Calculated properties

H–Si(100)(2×1) with one Si–H bond per dimer atom, adsorbed product of the step Si-H* + NiCp2 → Si-Ni(C5H5)* + CpH, coverage 0.85 × 10¹⁴ cm⁻² by r2SCAN on r2SCAN+rVV10 geometries (remark: the product may have lower forms) -> shift of the vacuum level by the adsorbate (relative to the adsorbate-free surface) -0.35 eV
α-cristobalite SiO2(101) with 4.9 single silanols per nm², adsorbed product of the step O-H* + Sb(OEt)3 → O-Sb(OEt)2* + EtOH, coverage 0.61 per nm² by r2SCAN on r2SCAN+rVV10 geometries (remark: the product may have lower forms) -> shift of the vacuum level by the adsorbate (relative to the adsorbate-free surface) -0.31 eV
InGaZnO4 (amorphous, 6.9 surface OH per nm²), adsorbed product of the step O-In(acac)2* + H2O → O-In(OH)(acac)* + Hacac (earlier: In(acac)3 binds at O-H and loses acac as Hacac), coverage 0.86 × 10¹⁴ cm⁻² by r2SCAN on r2SCAN+rVV10 geometries (remark: one small patch, and a learned potential made the glass; the surface is metastable, as it has a lower form; the product may have lower forms) -> shift of the vacuum level by the adsorbate (relative to the adsorbate-free surface) 0.18 eV